Simulation summary

When the decomposition of surface-bound CCHCHC to 2 surface-bound CHC fragments on aluminum/nickel-terminated NiAl(110) is calculated with optB88-vdW//rev-vdW-DF2 (remark: the same calculation in rev-vdW-DF2 missed its lab check), the transition-state energy relative to the adsorbed reactant is 1.47 eV.
We ran optB88-vdW//rev-vdW-DF2 on H<sub>2</sub>O<sub>2</sub>_ad → 2 OH_ad on Ni(111) (remark: the same calculation in rev-vdW-DF2 missed its lab check; the saddle is mainly another motion than the bond's breaking) and found that its transition-state energy relative to the adsorbed reactant is 0.04 eV and its apparent activation energy relative to the gas-phase reactant is -0.56 eV.
We ran optB88-vdW//rev-vdW-DF2 on the NH(a) → H(a) + N(a) dissociation step on the Al/Co-terminated CoAl(110) facet (remark: the same calculation in rev-vdW-DF2 missed its lab check) and found that its transition-state energy relative to the adsorbed reactant is 1.43 eV.
When the reaction CCHCHCHCHCC* → CCCHCHCHCC* + H* on Mo(110) is calculated with rev-vdW-DF2 (remark: this method missed its lab check), the transition-state energy relative to the adsorbed reactant is 0.94 eV.
We ran optB88-vdW//rev-vdW-DF2 on the reaction CH3C(CH)OH* → CH3C(CH)O* + H* on Cu(111) (remark: the same calculation in rev-vdW-DF2 missed its lab check) and found that its transition-state energy relative to the adsorbed reactant is 0.83 eV.
We ran r2SCAN+rVV10//rev-vdW-DF2 on the NH<sub>2</sub>* → NH* + H* step on the Al-terminated γ-TiAl(110) slab (remark: the same calculation in rev-vdW-DF2 missed its lab check; the slab's lower magnetic state isn't used) and found that its transition-state energy relative to the adsorbed reactant is 0.99 eV.
When the reaction CH2CH* → CH2C* + H* on Si-terminated NbSi2(10-12) is calculated with optB88-vdW//rev-vdW-DF2 (remark: the same calculation in rev-vdW-DF2 missed its lab check; the barrier may be far too high, as the path may not begin at the reactant's lowest pose), the transition-state energy relative to the adsorbed reactant is 0.80 eV.
We ran r2SCAN+rVV10//rev-vdW-DF2 on the surface reaction COOH* → CO<sub>2</sub>* + H* on the Si-terminated IrSi(011) surface (axes b < a < c) (remark: the same calculation in rev-vdW-DF2 missed its lab check) and found that its transition-state energy relative to the adsorbed reactant is 0.61 eV.
When SiH<sub>3</sub>N(C(CH<sub>3</sub>)(NCH<sub>3</sub>))(CH<sub>3</sub>)* → SiH<sub>2</sub>N(C(CH<sub>3</sub>)(NCH<sub>3</sub>))(CH<sub>3</sub>)* + H* on the Si-terminated CoSi<sub>2</sub>(111) surface is calculated with optB88-vdW//rev-vdW-DF2 (remark: the same calculation in rev-vdW-DF2 missed its lab check; the saddle is mainly another motion than the bond's breaking), the transition-state energy relative to the adsorbed reactant is 0.48 eV and the apparent activation energy relative to the gas-phase reactant is -0.69 eV.
We ran RPBE//rev-vdW-DF2 on the reaction SiF3I* → SiF2I* + F* on Co/Si-terminated CoSi(100) (remark: the path may rise further; only an estimate, as no saddle converged) and found that its transition-state energy relative to the adsorbed reactant is 1.04 eV and its apparent activation energy relative to the gas-phase reactant is 1.00 eV.
When the HBr(a) → Br(a) + H(a) dissociation step on the Al/Sc-terminated Al<sub>3</sub>Sc(111) facet is calculated with RPBE//rev-vdW-DF2 (remark: the saddle is mainly another motion than the bond's breaking), the transition-state energy relative to the adsorbed reactant is 0.01 eV and the apparent activation energy relative to the gas-phase reactant is -0.02 eV.
When the reaction CH2N* → HCN* + H* on Si-terminated C54-TiSi2(111) is calculated with r2SCAN+rVV10//rev-vdW-DF2 (remark: the same calculation in rev-vdW-DF2 missed its lab check), the transition-state energy relative to the adsorbed reactant is 0.61 eV.
When the reaction CNH<sub>2</sub>(a) → CNH(a) + H(a) on δ-Ni<sub>2</sub>Si(100), Ni termination, b < a < c axis convention is calculated with r2SCAN+rVV10//rev-vdW-DF2 (remark: the same calculation in rev-vdW-DF2 missed its lab check), the transition-state energy relative to the adsorbed reactant is 1.28 eV.
When the surface reaction cyclo[CH<sub>2</sub>CH<sub>2</sub>CH<sub>2</sub>CHCHCH](ads) → chd(ads) + H(ads) on W(110) (chd: 1,3-cyclohexadiene) is calculated with optB88-vdW//rev-vdW-DF2 (remark: the same calculation in rev-vdW-DF2 missed its lab check), the transition-state energy relative to the adsorbed reactant is 0.34 eV.
When *SiSiSi → *Si<sub>2</sub> + *Si over Ir(111) is calculated with RPBE//rev-vdW-DF2 (remark: an adsorbate's atoms are at most weakly bonded to each other; the barrier may be too low, as DFT didn't follow the whole path; a reactant or product has no intact minimum), the transition-state energy relative to the adsorbed reactant is 0.39 eV.
We ran r2SCAN+rVV10//rev-vdW-DF2 on *CH<sub>3</sub>C(CH<sub>2</sub>)(O)C(CH)CH<sub>2</sub> → *CH<sub>3</sub>C(CH)(O)C(CH)CH<sub>2</sub> + *H over Ru(10-11) (remark: the same calculation in rev-vdW-DF2 missed its lab check) and found that its transition-state energy relative to the adsorbed reactant is 0.67 eV.
We ran r2SCAN+rVV10//rev-vdW-DF2 on Rh(111): O<sub>2</sub>* → 2 O* (remark: the same calculation in rev-vdW-DF2 missed its lab check; the slab's lower magnetic state isn't used) and found that its transition-state energy relative to the adsorbed reactant is 0.15 eV and its apparent activation energy relative to the gas-phase reactant is -1.56 eV.
When Si<sub>3</sub>H<sub>8</sub>* → SiH<sub>3</sub>SiH<sub>2</sub>SiH<sub>2</sub>* + H* on Ni/Si-terminated NiSi(111) is calculated with r2SCAN+rVV10//rev-vdW-DF2 (remark: the same calculation in rev-vdW-DF2 missed its lab check; the top lies below the separated reactants or products), the transition-state energy relative to the adsorbed reactant is -0.21 eV and the apparent activation energy relative to the gas-phase reactant is -0.84 eV.
We ran r2SCAN+rVV10//rev-vdW-DF2 on the dissociation of adsorbed CH<sub>4</sub> into adsorbed CH<sub>3</sub> and H on Mo/N-terminated β-Mo<sub>2</sub>N(001) (remark: the same calculation in rev-vdW-DF2 missed its lab check) and found that its transition-state energy relative to the adsorbed reactant is 0.81 eV and its apparent activation energy relative to the gas-phase reactant is 0.51 eV.
When CH<sub>2</sub>CH(ads) → CH<sub>2</sub>C(ads) + H(ads) on Si-terminated RhSi(011) (MnP type, axes b < a < c) is calculated with optB88-vdW//rev-vdW-DF2 (remark: the same calculation in rev-vdW-DF2 missed its lab check), the transition-state energy relative to the adsorbed reactant is 1.38 eV.
We ran RPBE//rev-vdW-DF2 on the surface reaction Ti(NH<sub>2</sub>)F<sub>3</sub>(ads) → Ti(HF)(NH)F<sub>2</sub>(ads) on TiN(100) with N/Ti termination and found that its transition-state energy relative to the adsorbed reactant is 2.52 eV.
We ran RPBE//rev-vdW-DF2 on CH<sub>3</sub>Br* → CH<sub>3</sub>* + Br* on the Si-terminated (10-11) surface of hexagonal MoSi<sub>2</sub> and found that its transition-state energy relative to the adsorbed reactant is 0.98 eV and its apparent activation energy relative to the gas-phase reactant is 1.08 eV.
When the surface reaction SiH<sub>2</sub>I<sub>2</sub>* → SiH<sub>2</sub>I* + I* on the Si-terminated PtSi(011) surface (axes b < a < c) is calculated with rev-vdW-DF2 (remark: this method missed its lab check), the transition-state energy relative to the adsorbed reactant is 0.10 eV and the apparent activation energy relative to the gas-phase reactant is -0.48 eV.
We ran optB88-vdW//rev-vdW-DF2 on CH<sub>3</sub>CHCHC(CH<sub>3</sub>)O* → CH<sub>3</sub>CCHC(CH<sub>3</sub>)O* + H* on Al/Rh-terminated RhAl(110) (remark: the same calculation in rev-vdW-DF2 missed its lab check) and found that its transition-state energy relative to the adsorbed reactant is 0.92 eV and its apparent activation energy relative to the gas-phase reactant is -0.80 eV.
We ran rev-vdW-DF2 on CH<sub>3</sub> ligand loss (Al(Me-amd)(CH<sub>3</sub>)* → Al(Me-amd)* + CH<sub>3</sub>*) on IrAl(110) with mixed Al/Ir termination (Me-amd: N,N'-dimethylacetamidinate) (remark: this method missed its lab check) and found that its transition-state energy relative to the adsorbed reactant is 0.46 eV.
We ran r2SCAN+rVV10//rev-vdW-DF2 on *BCl<sub>2</sub> → *BCl + *Cl over Co(0001) (remark: the same calculation in rev-vdW-DF2 missed its lab check; the saddle has no imaginary mode on a rigid slab; the saddle is mainly another motion than the bond's breaking) and found that its transition-state energy relative to the adsorbed reactant is 0.00 eV.
When the reaction CH3I* → CH3* + I* on Al-terminated θ-CuAl2(001) is calculated with rev-vdW-DF2 (remark: this method missed its lab check), the transition-state energy relative to the adsorbed reactant is 0.58 eV and the apparent activation energy relative to the gas-phase reactant is 0.05 eV.
When dissociation of surface-bound cyclo[CH<sub>2</sub>CH<sub>2</sub>CH<sub>2</sub>CH<sub>2</sub>CH<sub>2</sub>CH<sub>2</sub>] into cyclo[CH<sub>2</sub>CH<sub>2</sub>CH<sub>2</sub>CH<sub>2</sub>CH<sub>2</sub>CH]* and H* on RuAl(100) terminated by Al is calculated with RPBE//rev-vdW-DF2 (remark: the reactant is unbound in this method, so this means little), the transition-state energy relative to the adsorbed reactant is 1.66 eV.
When SiH<sub>2</sub>N(CH<sub>3</sub>)<sub>2</sub>(ads) → N(CH<sub>3</sub>)<sub>2</sub>(ads) + SiH<sub>2</sub>(ads) on TiSi(210) (Si termination, cell axes b < c < a) is calculated with optB88-vdW//rev-vdW-DF2 (remark: the same calculation in rev-vdW-DF2 missed its lab check), the transition-state energy relative to the adsorbed reactant is 0.81 eV.
When the reaction Ta(NH)Cl2* → Ta(HCl)NCl* on N-terminated ε-TaN(10-11) is calculated with r2SCAN+rVV10//rev-vdW-DF2 (remark: the same calculation in rev-vdW-DF2 missed its lab check; only an estimate, as no saddle converged; further bonds break past the saddle), the transition-state energy relative to the adsorbed reactant is 2.74 eV.
When the surface step CH<sub>3</sub>C(CH<sub>2</sub>)OH(ads) → CH<sub>3</sub>C(CH)OH(ads) + H(ads) on CsCl-structured RuSi(110) with mixed Ru/Si termination is calculated with optB88-vdW//rev-vdW-DF2 (remark: the same calculation in rev-vdW-DF2 missed its lab check), the transition-state energy relative to the adsorbed reactant is 1.10 eV and the apparent activation energy relative to the gas-phase reactant is 0.17 eV.
When the reaction Ta(CH3C(CH2)CH3)F4* → TaF4* + CH3C(CH2)CH3* on Al-terminated Al3Ta(110) is calculated with rev-vdW-DF2 (remark: this method missed its lab check; the barrier may be too low, as DFT didn't follow the whole path), the transition-state energy relative to the adsorbed reactant is 0.82 eV.